Mg₄SnGeO₈ in Cm
functional: WC
remark: doubtful: it includes the strain energy of another functional's geometry
mixing energy relative to Mg₂GeO₄ and Mg₂SnO₄ in the Cmc21 structure: 8.920 meV atom⁻¹

Ag₂Hg₄InGaSe₈ in Pm
functional: PBEsol
mean atomic volume: 27.4 A^3/atom

Ti₆P₂O in C2/m
functional: MACE-MPA-0 (machine-learned potential)
mean atomic volume: 13.7 A^3/atom

MgCd₄SeTe₄ in Cm, (010) surface plane, 6.8 Å film
functional: HSE06
calculated energy gap: 2.43 eV

SrAg₄Zn in P6̄m2
functional: r2SCAN
mean atomic volume: 21.1 A^3/atom

La₂Pt₃InGe₄ in P4̄m2, neutral Ge vacancy (site 3 of 3), 30-atom cell
functional: r2SCAN
electronic DOS in a window of about ±0.4 eV centered on the Fermi energy: 0.381 states/eV per atom

Mg₅Zn₃O₈ in I4/mmm, Cu at the Mg position (site 2 of 2), 1 in 10
functional: HSE06
calculated energy gap between occupied and unoccupied states: 3.063 eV
total magnetic moment per cell: 1 μ_B
largest atomic spin magnetic moment: 0.745 μ_B

SiSTe in P1̄, Al at the Si position, 1 in 12
functional: vdW-DF-cx
calculated widest band gap in the vicinity of the Fermi level: 1.221 eV
calculated energy gap between occupied and unoccupied states: 0.000 eV